Simulation summary

| Crystal | Symmetry | System | Functional | Frequency at which the normalised accumulated lattice thermal conductivity for 100 nm crystallites reaches 50% [cm-1] | Frequency at which the normalised accumulated lattice thermal conductivity for 100 nm crystallites reaches 90% [cm-1] |
|---|---|---|---|---|---|
| Ba<sub>3</sub>CoScO<sub>6</sub> | R-3c, No. 167 | T = 600 K | r2SCAN+U | 94 | 317 |
| hexagonal SnCuDy3Se7 | P63, hexagonal | temperature: 600 K | r²SCAN | 32 | 96 |
| CuRuF<sub>6</sub> | P-1, No. 2 | T = 300 K | r²SCAN | 69 | 214 |
| Cu<sub>2</sub>GaAlS<sub>4</sub> | I-4, No. 82 | T = 300 K | r²SCAN | 51 | 95 |
| Ba<sub>2</sub>MgBiAs | Cmc2<sub>1</sub>, No. 36 | T = 300 K | r2SCAN+rVV10 | 43 | 97 |
| CoGa2TiO6 | R3 | at 600 K | r2SCAN+U | 90 | 228 |
| GdBi<sub>2</sub>O<sub>4</sub>Br | P4/mmm, No. 123 | T = 300 K | r²SCAN | 68 | 311 |
| hexagonal AlZnLa3S7 | P63, hexagonal | temperature: 600 K | r²SCAN | 45 | 113 |
| Rb<sub>2</sub>CrF<sub>5</sub> | Pnma, No. 62 | T = 300 K | r2SCAN+U | 47 | 250 |
| BaSr<sub>3</sub>F<sub>8</sub> | Pm-3m, No. 221 | T = 300 K | r²SCAN | 75 | 210 |
| Na3BeAlSi2O8 | P21212 | at 600 K | r²SCAN | 66 | 497 |
| BaSiTeO<sub>6</sub> | P-31c, No. 163 | T = 600 K | r²SCAN | 94 | 307 |